Calculated properties

We ran PBEsol on IrRu2Fe6Ni3 (space group #65) (remark: doubtful: the cell and its end members may not have kept one structure) and found that its E_mix (ref. RuFe2Ni and IrFe2Ni, both P4/mmm) is -3.033 meV atom⁻¹.